Simulation summary

According to HISS, a Ga dangling bond (backed by two As and one O) with Ge in place of the Ga near the interface of Al2O3 on cation-terminated In0.5Ga0.5As(001) (0.4 Å into the In0.5Ga0.5As from interface 1, the upper cation-terminated (001) face of In0.5Ga0.5As against Al2O3) (remark: one site in one model; a hybrid's energy for a metal is a doubtful reference; not checked against measurements) has a passivation reaction energy (negative if exothermic) exchanging atoms with Ge and α-Ga (Fermi level at mid-gap of In0.5Ga0.5As) of 0.85 eV.